Calculated properties

Calculations on Ru substituting for Sc at the coincidence interface of Al3Sc(111) with Ta-terminated WC-type TaN(0001) (substitutional solute on the Sc sublattice at 3.6 Å from the interfacial plane, 0.87 nm² per solute, 1:4 supercell matching, rotation 0°, in-plane strain in TaN of -1.6% and -1.6%) with r²SCAN (remark: not checked against measurements; an idealized interface, with no sites tried inside the TaN) yield an impurity segregation energy with respect to a substitutional lattice site in bulk Al3Sc (negative if bound) of -0.01 eV.